Simulation summary

| Formula | Functional | ⟨q_Bader(Cu)⟩ [e] | ⟨q_Bader(Pt)⟩ [e] |
|---|---|---|---|
| fcc-Cu0.917Pt0.083 random alloy | DFT (r2SCAN) | 0.06 | -0.68 |